compound, symmetry, theory, result
W2Fe5AlB2, P4/mbm, DFT-r2SCAN, electric field gradient V_zz at W -18.1 ×10²¹ V/m²; EFG asymmetry parameter η at the W site 0.98; electric field gradient V_zz at Al -0.10 ×10²¹ V/m²; EFG asymmetry parameter η at the Al site 0.00; magnitude of the Al quadrupole coupling constant 0.337 MHz; highest pure quadrupole resonance frequency of aluminum 0.101 MHz
Al3PdCa3Si2, "P-62m, hexagonal", DFT-r2SCAN, electric field gradient V_zz at Ca -0.46 ×10²¹ V/m²; EFG asymmetry parameter η at the Ca site 0.46; magnitude of the Ca quadrupole coupling constant 0.449 MHz; highest pure quadrupole resonance frequency of calcium 0.094 MHz; electric field gradient V_zz at Pd 0.57 ×10²¹ V/m²; EFG asymmetry parameter η at the Pd site 0.00
BiRbClF3, "C2/m, monoclinic", DFT-r2SCAN, electric field gradient V_zz at Rb 2.29 ×10²¹ V/m²; EFG asymmetry parameter η at the Rb site 0.39; magnitude of the Rb quadrupole coupling constant 7.39 MHz; highest pure quadrupole resonance frequency of rubidium 3.79 MHz; electric field gradient V_zz at Bi -32.8 ×10²¹ V/m²; EFG asymmetry parameter η at the Bi site 0.95
Ga2Au2MgLa, "P-3m1, trigonal", DFT-r2SCAN, electric field gradient V_zz at La -3.39 ×10²¹ V/m²; EFG asymmetry parameter η at the La site 0.00; magnitude of the La quadrupole coupling constant 16.9 MHz; highest pure quadrupole resonance frequency of lanthanum 3.61 MHz; electric field gradient V_zz at Mg 0.29 ×10²¹ V/m²; EFG asymmetry parameter η at the Mg site 0.00
Sn3Mo2Zr4C3, "C2/c, monoclinic", DFT-r2SCAN, electric field gradient V_zz at Mo -2.13 ×10²¹ V/m²; EFG asymmetry parameter η at the Mo site 0.36; magnitude of the Mo quadrupole coupling constant 1.13 MHz; highest pure quadrupole resonance frequency of molybdenum 0.331 MHz
SrFe2C2, I4/mmm, DFT-r2SCAN, electric field gradient V_zz at C 1.84 ×10²¹ V/m²; EFG asymmetry parameter η at the C site 0.00
AuSBr, "P21/c, monoclinic", r²SCAN+rVV10, electric field gradient V_zz at S -8.79 ×10²¹ V/m²; EFG asymmetry parameter η at the S site 0.09; magnitude of the S quadrupole coupling constant 14.7 MHz; highest pure quadrupole resonance frequency of sulfur 7.38 MHz; electric field gradient V_zz at Br 48.1 ×10²¹ V/m²; EFG asymmetry parameter η at the Br site 0.05
AgSnSeS, P4mm, r²SCAN+rVV10, electric field gradient V_zz at S 6.73 ×10²¹ V/m²; EFG asymmetry parameter η at the S site 0.00; magnitude of the S quadrupole coupling constant 11.3 MHz; highest pure quadrupole resonance frequency of sulfur 5.64 MHz
Hf4NiGe, I422, DFT-r2SCAN, electric field gradient V_zz at Hf 11.2 ×10²¹ V/m²; EFG asymmetry parameter η at the Hf site 0.19; magnitude of the Hf quadrupole coupling constant 912 MHz; highest pure quadrupole resonance frequency of hafnium 195 MHz; electric field gradient V_zz at Ni -1.66 ×10²¹ V/m²; EFG asymmetry parameter η at the Ni site 0.00
ZrPd2Te4, "Cmcm, orthorhombic", DFT-r2SCAN, electric field gradient V_zz at Pd -3.73 ×10²¹ V/m²; EFG asymmetry parameter η at the Pd site 0.37; magnitude of the Pd quadrupole coupling constant 59.6 MHz; highest pure quadrupole resonance frequency of palladium 17.4 MHz; electric field gradient V_zz at Zr -6.07 ×10²¹ V/m²; EFG asymmetry parameter η at the Zr site 0.46
ThHf2N4, Cmcm, DFT-r2SCAN, electric field gradient V_zz at Th 29.8 ×10²¹ V/m²; EFG asymmetry parameter η at the Th site 0.27; magnitude of the Th quadrupole coupling constant 2244 MHz; highest pure quadrupole resonance frequency of thorium 664 MHz; electric field gradient V_zz at Hf -14.1 ×10²¹ V/m²; EFG asymmetry parameter η at the Hf site 0.58
Pd4Sr3Ge2, "C2/m, monoclinic", DFT-r2SCAN, electric field gradient V_zz at Ge 4.58 ×10²¹ V/m²; EFG asymmetry parameter η at the Ge site 0.46; magnitude of the Ge quadrupole coupling constant 21.7 MHz; highest pure quadrupole resonance frequency of germanium 3.56 MHz